Hf<sub>2</sub>TiS<sub>5</sub>Se (space group Cm, monoclinic)
functional: HSE06+D3
calculated direct band gap: 1.347 eV
hole conductivity effective mass (directional harmonic mean): 0.314 m_e

RuAsSe (space group P2<sub>1</sub>/c, monoclinic)
functional: r2SCAN
calculated direct band gap: 1.054 eV

C<sub>18</sub>H<sub>8</sub>O<sub>4</sub> (space group P2<sub>1</sub>/c, monoclinic)
functional: LDA
calculated direct band gap: 2.568 eV

InNa<sub>3</sub>Cl<sub>6</sub> (space group R3, rhombohedral), at 2 gigapascals
functional: HSE06
calculated direct band gap: 5.300 eV

perovskite MgKF<sub>3</sub> (space group Pm-3m, cubic)
functional: rSCAN
calculated direct band gap: 8.615 eV

HfK<sub>2</sub>ClBr<sub>5</sub> (space group I4mm, tetragonal), constrained to the Rb<sub>2</sub>HfClBr<sub>5</sub> lattice
functional: HSE06
calculated direct band gap: 4.407 eV

GaIn<sub>5</sub>P<sub>6</sub> (space group P3m1, trigonal), (0001) plane strained biaxially by -1%
functional: HSE06@PBE
calculated direct band gap: 1.236 eV

PbSnS2 (space group Amm2), -1% biaxial strain in the (001) plane
functional: evGW@r²SCAN
remark: doubtful: the k-points may have missed a band edge, or a crossing of bands
calculated direct band gap: 1.421 eV